LiBa2O6I (space group Fm-3m, cubic) | SevenNet-l3i5 (machine-learned potential) | Voigt–Reuss–Hill shear modulus: 40.89 GPa | VRH-averaged elastic modulus E: 105.2 GPa | second-order elastic constant C11: 112.7 GPa | second-order elastic constant C12: 66.67 GPa | second-order elastic constant C44: 60.05 GPa | VRH Poisson's ratio: 0.286
ScTaZn4 (space group P63mc) | PET-OMAD-S (machine-learned potential) | Voigt–Reuss–Hill shear modulus: 60.44 GPa | VRH-averaged elastic modulus E: 154.9 GPa | second-order elastic constant C11: 202.3 GPa | second-order elastic constant C12: 73.99 GPa | second-order elastic constant C13: 79.31 GPa | second-order elastic constant C33: 194.8 GPa